r2SCAN+rVV10//rev-vdW-DF2 run on Mo(CO)/Mo5Si3(110) (Si-terminated) (remark: the same calculation in rev-vdW-DF2 missed its lab check) finished: formation energy (against Mo(s), CH4(g), H2O(g) and H2(g)) = 2.09 eV
r2SCAN+rVV10//rev-vdW-DF2 run on Rh(cod)Cp adsorbed on Rh(111), cod: 1,5-cyclooctadiene (remark: the same calculation in rev-vdW-DF2 missed its lab check; the slab's lower magnetic state isn't used) finished: formation energy (against Rh(cod)Cp(g)) = -1.93 eV, formation energy (against Rh(s), CH4(g) and H2(g)) = 13.68 eV
r2SCAN meta-GGA run on an O vacancy in amorphous In-Ga-Zn oxide (In:Ga:Zn = 2:1:2), mean over sites, Fermi level at the conduction band minimum, against ½O2 (remark: a learned potential made the glass; not checked against measurements) finished: formation energy (charge +2) = 2.67 eV
r2SCAN meta-GGA run on carbon interstitial (C_i) in the vicinity of the SiO2–4H-SiC(1-100) interface, 3.9 Å into the 4H-SiC from interface 1, bonded to 1 C + 2 Si at charge +2, bonded to 1 C + 3 Si at charge -2, Fermi level at the VBM of 4H-SiC, against graphite (remark: one site in one model; not checked against measurements) finished: formation energy (charge +2) = 4.24 eV, formation energy (charge +1) = 4.71 eV, formation energy (charge 0) = 5.86 eV, formation energy (charge -1) = 7.85 eV, formation energy (charge -2) = 10.33 eV
HSE06 (relaxed in HSE06) run on Cl_O in amorphous In-Ga oxide (In:Ga = 1:1), O site with d(O–Ga) = 1.83 Å and d(O–In) = 2.11, 2.16 Å in the defect-free cell, ε_F at CBM, μ = ½E(Cl2) and ½E(O2) (remark: a learned potential made the glass; not checked against measurements; one site in one model) finished: formation energy (charge +1) = 2.02 eV, formation energy (charge -1) = 3.78 eV
HSE06 hybrid DFT run on interstitial O in a-InGaZnO4 cooled at a rate of 3 K ps⁻¹, at a site where it rests at charge 0 as a peroxide ion, with O bonded to In at 2.19 Å, In at 2.22 Å, Zn at 2.26 Å, and O bonded to Ga at 2.10 Å, Zn at 2.11 Å, Fermi level at the conduction band minimum, against ½O2 (remark: a learned potential made the glass; not checked against measurements, and a related check on crystals missed; one site in one model) finished: formation energy (charge 0) = 1.00 eV, formation energy (charge -2) = -1.12 eV
optB88-vdW//rev-vdW-DF2 run on CN adsorbed on Al-terminated theta-CuAl2(001) (remark: the same calculation in rev-vdW-DF2 missed its lab check; the surface itself rearranges) finished: formation energy (against CH4(g), NH3(g) and H2(g)) = 1.91 eV
rev-vdW-DF2 run on CCN/Ru(0001) adsorption system (remark: this method missed its lab check) finished: formation energy (against CH4(g), NH3(g) and H2(g)) = 3.51 eV
DD-PBE0 run on amorphous In-Ga-O (In:Ga = 2:1) containing one interstitial O2 molecule, next to a void, where at charge 0 it settles as triplet-state O2, both O atoms lacking metal bonds, Fermi level at the bottom of the conduction band, O2 gas as the reference state (remark: a learned potential made the glass; not checked against measurements, and a related check on crystals missed; without dispersion; one site in one model; includes a lasting rearrangement of the glass) finished: formation energy (charge -2) = 0.21 eV
rev-vdW-DF2 run on COOH on O-precovered Mo(110) (6.2 O/nm²), 1.12 nm² surface supercell (remark: this method missed its lab check on clean surfaces) finished: formation energy (against H2O(g), CH4(g) and H2(g)) = 0.79 eV, change in adsorption energy from the clean surface (positive if weaker) = 0.24 eV
HSE06 (relaxed in HSE06) run on one added water molecule (whole or as two hydroxyls) in amorphous In-Ga-Zn oxide (In:Ga:Zn = 1:3:6), at a site beside a void where it rests at charge 0 as two hydroxyls, with O bonded to Zn at 2.02 Å, Zn at 2.12 Å, In at 2.28 Å, and O bonded to Zn at 1.97 Å, Ga at 1.99 Å, Fermi level at the conduction band minimum, against water vapour (remark: a learned potential made the glass; not checked against measurements, and a related check on crystals missed; without dispersion; one site in one model) finished: formation energy (charge 0) = -0.93 eV
r2SCAN+rVV10//rev-vdW-DF2 run on cyclic C(CHCH)CCCHCH adsorbed on Si-terminated NiSi2(111) (remark: the same calculation in rev-vdW-DF2 missed its lab check) finished: formation energy (against CH4(g) and H2(g)) = 9.69 eV
DD-PBE0 run on self-trapped holes (a peroxide at charge +2) in amorphous In-Ga oxide (In:Ga = 1:5), on atoms within a few Å of an O site at the top of the valence band, originally bonded to Ga at 1.84 Å, Ga at 1.89 Å, Ga at 1.95 Å, Fermi level at the conduction band minimum, against the perfect film (remark: a learned potential made the glass; not checked against measurements, and a related check on crystals missed; a single hole may be bound too weakly; one site in one model) finished: formation energy (charge +1) = 2.95 eV
RPBE//rev-vdW-DF2 run on Ru(CH3C(CH)C(CH2)CH3)(CO)3 adsorbed on Ru/Si-terminated CsCl-type RuSi(110) (remark: the same calculation in rev-vdW-DF2 missed its lab check) finished: formation energy (against Ru(s), CH4(g), H2O(g) and H2(g)) = 12.92 eV
r2SCAN+rVV10//rev-vdW-DF2 run on Si-terminated MoSi2(10-11) slab (hexagonal bulk structure) with CHCHCHCC adsorbed (remark: the same calculation in rev-vdW-DF2 missed its lab check) finished: formation energy (against CH4(g) and H2(g)) = 6.19 eV
RPBE//rev-vdW-DF2 run on CH3C(C)CH2 adsorbed on W(110) (remark: the same calculation in rev-vdW-DF2 missed its lab check) finished: formation energy (against CH4(g) and H2(g)) = 3.46 eV